DFT results

HSEsol predicts that a (100) slab of Pd5 Sn1 (C2/m) (slab thickness = 16.5 Å) has a WF of 4.66 eV. DFT-HSE06 gives a (11-20) slab of Au3 Sb2 (R-3m) (slab thickness = 5.9 Å) a WF of 4.45 eV. DFT-r2SCAN gives the (10-10) surface of Y3FeAl3Sn2 (P-62m) (12.4 Å film) a WF of 3.32 eV. HSEsol gives the (110) surface of YSc2Pd3 (P4/mmm) (7.1 Å film) a WF of 3.49 eV. TM gives a (110) slab of Au1 Zn2 Zr1 (Fm-3m) (slab thickness = 4.5 Å) a WF of 4.09 eV. TM gives the (110) surface of WRu2Ga (P4/mmm) (8.4 Å film) a WF of 4.86 eV. r2SCAN+SOC gives a (110) slab of Ag3 Cu7 (P4mm) (slab thickness = 7.7 Å) a WF of 4.43 eV. HISS gives a (100) slab of Ni2 Y1 Zn4 (I4/mmm) (slab thickness = 9.5 Å) a WF of 4.00 eV. SOGGA predicts that a (100) slab of Fe2 Ni1 W1 (I-4m2) (slab thickness = 3.6 Å) has a WF of 4.57 eV. DFT-HSE06 predicts that a (100) slab of Bi4 Te1 Y5 (I4/m) (slab thickness = 9.8 Å) has a WF of 3.48 eV. r2SCAN+D3(BJ)-ATM predicts that a (10-10) slab of Cu2 Ti1 (P6/mmm) (slab thickness = 14.5 Å) has a WF of 4.83 eV. DFT-r2SCAN predicts that a (100) slab of Ba3 Sr1 (C2/m) (slab thickness = 9.2 Å) has a WF of 2.32 eV.